Computed values

With DFT-PBEsol, we obtain for the BaCa2Au2 (100) surface (space group #139) (4.8 Å thick film) a surface formation energy of 0.5 J m-2. Calculations on Zr2PtPdGa2 (space group #187) with DFT-PBEsol yield a formation enthalpy of -0.9 eV/atom. With DFT-r2SCAN, we obtain for tantalum substituting for niobium (site 3 of 3) in Nb3Si5C8 (space group #156) (8.33% Ta substitution) a density of states within about 0.4 eV of the Fermi energy of 0.322 states/eV per atom. Calculations on the neutral carbon vacancy in Hf4GaC2Se (space group #187) (32-site supercell) with DFT-PBEsol yield a density of states within about 0.4 eV of the Fermi energy of 0.327 states/eV per atom. With r2SCAN-L, we obtain for palladium substituting for nickel (site 2 of 2) in Ni6InSn (space group #187) (1 in every 18 substituted) a density of states within about 0.4 eV of the Fermi energy of 1.082 states/eV per atom. With vdW-DF2, we obtain for indium substituting for lead in PbSnS2 (space group #14) (1 in every 8 substituted) (remark: doubtful: it includes the strain energy of another functional's geometry) a substitution energy of 0.9 eV. With DFT-r2SCAN, we obtain for Cu2HfSSe2 (space group C2/m) a formation enthalpy of -0.9 eV/atom. With MACE-MPA-0 (machine-learned potential), we obtain for VIn4 (space group #229) a formation enthalpy of 0.1 eV/atom.